Computed values

We ran SevenNet-0+D3(BJ) (machine-learned potential) on RbAgS [I4/mmm] and found that its lowest zone-center optical phonon frequency (negative if imaginary) is 10.41 cm-1. When K2LiSb [Cmcm] is calculated with PBE+U, the lowest zone-center optical phonon frequency (negative if imaginary) is 57.41 cm-1.